GeSb2Se2Te2, two-dimensional crystal by HSE => calculated smallest direct gap 0.491 eV